Calculated properties

Calculations on the reaction [C2H3O2]* + Hf(NO3)4 → NO3* + [C2H3O2]Hf(NO3)3 at a full inhibitor layer of acetic acid (bound by AcOH + OH* → C2H3O2* + H2O; 3.4 per nm²) on a-SiO2 with an OH site density of 4.1 sites/nm² (1.45 nm² supercell, gas pressure 10 Pa) with transition-state theory on r2SCAN+rVV10 (remark: not checked against measurements; an unconfirmed saddle; one patch of a glass that a learned potential made; the slab has a lower form; with estimated vibrations) yield a log10 of the net rate per site in s⁻¹, ignoring competing reactions (150 °C) of -9.4, a log10 of the net rate per site in s⁻¹, ignoring competing reactions (250 °C) of -7.3 and a log10 of the net rate per site in s⁻¹, ignoring competing reactions (350 °C) of -6.7.